When Re on Ce's site in ceria (CeO2) (space group Fm-3m) is calculated with DFT (r2SCAN) (remark: the spin is unsure; this charge state isn't settled), the local moment on the Re atom (charge +2, in its PAW sphere) is 0.61 μB and the local moment on the Re atom (charge +1, in its PAW sphere) is 1.22 μB.